Calculated properties

1. orthorhombic V5B6 [Pmma], isolated Cu solute atom: r²SCAN heat of solution of Cu 1.96 eV, heat of solution of Cu at saturation 1.96 eV, change of volume by one atom of Cu 0.3 Å³, excess of the heat at saturation over that from the element 0.00 eV
2. tetragonal Sc2C3 [I4/mmm], isolated Cu solute atom: r²SCAN heat of solution of Cu 0.97 eV, heat of solution of Cu at saturation 0.97 eV, change of volume by one atom of Cu 9.1 Å³, excess of the heat at saturation over that from the element 0.00 eV